Computed values

We ran HSE06 hybrid DFT on Al on Hf's site next to Y on Hf's site in monoclinic HfO2 [P21/c] (remark: the host may rearrange around Al_Hf–Y_Hf(0); shallow levels aren't counted) and found that its maximum stable charge is 0 e.